Calculated properties

CCSD(T) with measured sublimation enthalpies predicts that the reaction RuF5(g) + 5/6 (CH3)2NNH2(g) → Ru(s) + 5/3 HCN(g) + 5 HF(g) has a ΔH$_r$ at 298 K of -4.58 eV.
LAK on r2SCAN geometries gives an O atom (neighbours Zn at 2.06 Å (which has 4 O), In at 2.11 Å (5 O), In at 2.15 Å (5 O), In at 2.24 Å (6 O); 2.32 Å from the defect) at an O vacancy (charge +2; the missing O was bonded to 2 In, 1 Ga and 1 Zn; nearest metals In at 2.3 Å, In at 2.3 Å, Zn at 2.5 Å, Ga at 2.9 Å and Ga at 3.2 Å) in non-crystalline InGaZnO$_4$ (remark: such values missed their lab check; a learned potential made the glass; the sign means little, as η is near 1) a ¹⁷O C_Q of -1.87 MHz and a quadrupolar asymmetry parameter η$_Q$ of 0.76.
B2GP-PLYP-D3(BJ)//ωB97X-D3(BJ) predicts that gas-phase negative ion formation via e⁻ + CF$_3$CH$_2$CHF$_2$ → CHF$_2$CH$_2$CF$_2$⁻ + F (parent molecule: 1,1,1,3,3-pentafluoropropane) (remark: not checked against measurements) has an E$_{th}$ (thermochemical, 0 K) of 4.12 eV.
transition-state theory on rev-vdW-DF2//r2SCAN+rVV10 gives tetrakis(tert-butoxo)hafnium adsorbed on a full inhibitor layer of trimethoxy(propyl)silane (bound by Si(nPr)(OMe)3 + H* → SiC5H13O2* + CH4O; 2.8 per nm²) on a-SiO$_2$ with a surface OH coverage of 4.1 per nm² (lateral cell area: 1.45 nm²) (remark: not checked against measurements; one patch of a glass that a learned potential made; the slab has a lower form; with estimated vibrations) a log10 of the rate constant for non-dissociative desorption in s⁻¹ at 150 °C of 12.8.
LAK on r2SCAN geometries gives an O atom (bonded to 4 In at 2.06 to 2.37 Å) in non-crystalline In$_2$O$_3$ (melt-quench model no. 3, without defects) (remark: such values missed their lab check; a learned potential made the glass; the sign means little, as η is near 1) a ¹⁷O C_Q of 2.93 MHz.
LAK predicts that AlB2-type NbB$_2$ (r2SCAN-optimized geometry) has a ⟨v$_F$⟩ of 9.29 ×10⁵ m/s.
rev-vdW-DF2 gives AlO on Mo(110) a nearest-neighbour Al_ads–Mo_surf distance of 2.65 Å, a nearest-neighbour O_ads–Mo_surf distance of 2.12 Å and an internal Al-O bond length of the adsorbate of 1.91 Å.
rev-vdW-DF2 gives the band of the bend of NH bonded to two Si (one mode per cell) at the reacting site before the step N-MoF5* + NH3 → N-MoF4(NH2)* + HF (earlier: MoF6 binds at N-H and loses F as HF; one surface proton had also moved) on (0001) surface of β-Si$_3$N$_4$ bearing 6.0 NH$_2$ and 6.0 NH per square nanometer (lateral cell size 1.5 nm²) (remark: not checked against measurements) an out-of-plane IR intensity per cell of 5.3 km/mol.